compound, case, functional, central Ti atomic charge (IAO) [e], IAO-derived partial atomic charge on the O being displaced [e]
third transition state in the aqueous cleavage of the Ti-O bond of Ti(OH)3-OTi(OH)3 (a cluster model of TiO2) by HF with H3O⁺, "3 further explicit waters, etchant at 1 mol/L, its parts already together, a path on which the metal first binds the new group; at this point: Ti-O breaks", ωB97M-V/SMD//B3LYP-D4, 1.56, -0.74